[HSE] tetragonal Zr8Si (space group I4/mmm, No. 139): formation energy = -0.12 eV/atom
[HSE] rhombohedral MnMgC2O6 (space group R-3, No. 148), Fe atom occupying a Mn lattice site (Fe_Mn), 1 in every 4 substituted: calculated energy separation between the highest filled and lowest empty states = 4.163 eV, total magnetic moment per cell = 19 Bohr magnetons, largest local spin magnetic moment μ_spin = 4.621 Bohr magnetons
[DFT-LDA] hexagonal AlPtHf (space group P-62m, No. 189), Pd atom occupying a Pt lattice site (Pd_Pt) (next to 3 Al and 6 Hf), 1 in every 9 substituted: DOS within ~0.4 eV of EF = 0.368 states/eV per atom
[r²SCAN] LiMgInO3 (space group Imm2), Cl substituting for O (site 3 of 3), 1 in 15: lattice constant a = 3.125 Å, unit-cell edge length b = 4.409 Å, lattice parameter c = 9.538 Å, mean dopant-site bond length (CN = 6) = 2.485 Å, volume change per atom = 7.129 %
[HSE06+D3(BJ)] In2Ga2Se3Te (space group Cm), neutral Se-on-Te antisite, 48-atom cell, from the pure elements (remark: doubtful: it includes the strain energy of another functional's geometry): formation enthalpy = -0.46 eV
[GGA-PBEsol] monoclinic Nb2Te3 (space group P2_1/m, No. 11): formation energy = -0.48 eV/atom
[HSE] monoclinic Al2MgGeN4 (space group Pm, No. 6): calculated max. energy gap near EF = 3.695 eV, calculated energy separation between the highest filled and lowest empty states = 3.695 eV
[HSE] cubic SnRhZr6 (space group Pm-3, No. 200), neutral vacant Rh site (Va_Rh), 32 atoms per supercell: DOS within ~0.4 eV of EF = 0.877 states/eV per atom
[GGA-PBEsol] monoclinic Ru2Sr2As2N (space group C2/m, No. 12): DOS within ~0.4 eV of EF = 0.489 states/eV per atom
[r²SCAN] tetragonal PdHf2H2 (space group I4/mmm, No. 139), neutral vacant Pd site (Va_Pd), 25 atoms per supercell: average outward relaxation of the first-neighbor shell around the defect = -0.009 Å, largest atomic shift in the host crystal = 0.149 Å
[rev-vdW-DF2] orthorhombic Co5RuWNb (space group Pmm2, No. 25), neutral vacant Nb site (Va_Nb), relative to the pure elements, supercell of 32 atoms (remark: doubtful: it includes the strain energy of another functional's geometry): formation enthalpy = 3.82 eV
[r²SCAN+rVV10] MoTe2 (space group P-6m2), sheet, 4 layers: energy of cleavage = 0.34 J m-2